Simulation summary

Within SevenNet-l3i5 (machine-learned potential), Au2Pd3In (P-6m2) is found to have a formation energy of 0.03 eV/atom.

orthorhombic Sc2 Te4 Ti1 (Cmmm, No. 65) was studied in PBEsol, where its lowest optical phonon at the zone centre (negative if imaginary) equals 37.46 cm⁻¹.

tetragonal Lu1 Mg2 Sr1 (P4/mmm, No. 123) was studied in PBEsol, where its formation energy equals -0.01 eV/atom.

cubic F6 Ge1 Sr1 (Fm-3m, No. 225) was studied in HSE06, where its formation energy equals -3.22 eV/atom.

hexagonal Co2 I1 La2 (P-6m2, No. 187) was studied in HSE06, where its density of states within about 0.2 eV of the Fermi level equals 0.510 states/eV per atom.

orthorhombic Au3 Ba1 Pt2 (Cmmm, No. 65) was studied in r2SCAN, where its mean distance from Au to its 6 nearest neighbours equals 2.801 Å.

MgPt2Al (I4/mmm) was studied in r2SCAN, where its lowest optical phonon at the zone centre (negative if imaginary) equals 70.77 cm⁻¹.

trigonal Cu8 Ni1 Pt3 (P-3m1, No. 164) was studied in HSE06 (remark: without LO-TO splitting), where its highest zone-center phonon frequency equals 241 cm-1.

Within HSE06, orthorhombic Ru1 Si1 (Cmcm, No. 63) (on the lattice of PtSi) is found to have a density of states within about 0.2 eV of the Fermi level of 0.570 states/eV per atom and a mean Fermi velocity of 4.844 10⁵ m/s.

Within OFR2, orthorhombic Cu5 Ni1 Sn2 (Amm2, No. 38) (remark: doubtful: it includes the strain energy of another functional's geometry) is found to have a formation energy of -0.02 eV/atom.

Within r2SCAN, orthorhombic Ge1 O3 Zn1 (Amm2, No. 38) is found to have a volume of 14.2 Å³/atom.

Within optB88-vdW, rhombohedral Cd1 Mg1 S3 Zn1 (R3m, No. 160) (remark: doubtful: it includes the strain energy of another functional's geometry) is found to have a formation energy of -1.10 eV/atom.

tetragonal Cl1 H1 In1 (I4/mmm, No. 139) (at 6 GPa) was studied in HSE06, where its lattice constant a equals 3.908 Å, its density equals 4.393 g/cm³ and its longest distance from Cl to its first shell of neighbours equals 2.950 Å.

rhombohedral Se2 Sn1 Zn1 (R3m, No. 160) was studied in PET-OMat-S+D3(BJ) (machine-learned potential), where its volume equals 26.9 Å³/atom.

Within PET-MAD-S 1.6 (machine-learned potential), MgCdPd3Si (R3m) (remark: doubtful: the cell and its end members may not have kept one structure) is found to have an energy of mixing from Mg2Pd3Si and Cd2Pd3Si in the R-3m structure of -11.79 meV/atom.

tetragonal Mo1 Nb6 Pd1 (I4/mmm, No. 139) was studied in PET-MAD-S 1.6 (machine-learned potential), where its bulk modulus equals 148 GPa.

triclinic Cu1 O6 V2 (P-1, No. 2) (-0.5% uniaxial strain along [001]) was studied in HSEsol, where its net magnetic moment equals 0.11 μB/atom.

orthorhombic Al3 Cu2 Pt1 (Cmmm, No. 65) was studied in r2SCAN, where its formation energy equals -0.50 eV/atom.

InAlO3 (Pmn21) was studied in HLE17 (remark: doubtful), where its hole mass (harmonic mean over directions) equals 3.540 m_e.

Within r2SCAN, tetragonal Cd1 In2 Mg1 Pt2 (P-4m2, No. 115) (-1% biaxial strain in the (001) plane) (remark: without LO-TO splitting) is found to have a highest zone-center phonon frequency of 239 cm-1.

monoclinic Al3 Ga1 S4 Se4 Sr2 (Pm, No. 6) was studied in PBEsol, where its mean electronic relative permittivity equals 5.467 and its long-wavelength refractive index (mean over directions) equals 2.338.

Within r2SCAN, tetragonal ordered MgS0.4Te0.6 (I-4m2, No. 119) (+1.8% shear strain between [110] and [001]) is found to have a mean distance to the nearest neighbour of 2.631 Å, a shortest distance from Mg to its first shell of neighbours of 2.487 Å and a longest distance from Mg to its first shell of neighbours of 2.780 Å.

Within PET-OMat-S (machine-learned potential), Cd4Zn2Se5Te (P3m1) is found to have a formation energy of -0.58 eV/atom.

Within r2SCAN, rhombohedral I1 O3 Tl1 (R3m, No. 160) (remark: without LO-TO splitting) is found to have a highest zone-center phonon frequency of 748 cm-1.

rhombohedral C1 Li1 N1 O1 (R-3, No. 148) was studied in PBEsol, where its static dielectric constant equals 7.4.

delta-TaNO (+1.5% biaxial strain in the (001) plane, other dimensions held) was studied in PBEsol, where its lowest optical phonon at the zone centre (negative if imaginary) equals 78.48 cm⁻¹, its mean electronic relative permittivity equals 7.515 and its long-wavelength refractive index (mean over directions) equals 2.741.

SrSbBiO6 (P312) (-1.5% uniaxial strain along [11-20]) was studied in HSE06, where its computed band gap equals 3.38 eV.

Al2PAs (Pmn21) was studied in MS-B86bl (remark: doubtful), where its hole mass (harmonic mean over directions) equals 0.466 m_e.

Ba2CuAgN (P4/mmm) was studied in SevenNet-0 (machine-learned potential), where its shear modulus (Hill average) equals 17.90 GPa, its Young's modulus (Hill average) equals 47.34 GPa, its elastic constant C11 equals 68.48 GPa, its elastic constant C12 equals 26.18 GPa, its elastic constant C13 equals 29.78 GPa and its elastic constant C33 equals 97.54 GPa.

Within HISS, tetragonal Fe1 Mn4 (I4/m, No. 87) (at 8 GPa) is found to have a net magnetic moment of 0.00 μB/atom.

rhombohedral Na1 Sb1 Se2 (R-3m, No. 166) was studied in PET-OMat-S (machine-learned potential), where its lowest optical phonon at the zone centre (negative if imaginary) equals 60.43 cm⁻¹.

PdAuO2 (P63/mmc) was studied in r2SCAN, where its density of states within about 0.2 eV of the Fermi level equals 0.644 states/eV per atom.